Simulation summary

Within DFT-HSE06, Li2ZrF6 (P-31m) is found to have a calculated min. direct gap of 9.23 eV, a volumetric mass density of 3.62 g/cc and a signed distance to the hull of all other phases (positive above) of -16 meV/atom.
ScAuSi (P-6m2) (element: Au) was studied in r2SCAN, harmonic, where its r2SCAN wavenumber of the lowest Γ-point optical phonon (negative when imaginary) equals 86 1/cm, its frequency of the top phonon branch at Γ at the r2SCAN level, ignoring LO-TO splitting equals 323 1/cm, its DFT (r2SCAN) frequency of the lowest-lying period-doubling lattice mode (imaginary taken as negative) equals 63 1/cm, its wavenumber of the largest imaginary mode at the r²SCAN level (written as negative, 0 if absent) equals 0 1/cm, its max. phonon freq. (r2SCAN) equals 379 1/cm and its mode-averaged phonon frequency ω$_{avg}$ from the r2SCAN meta-GGA equals 193 1/cm.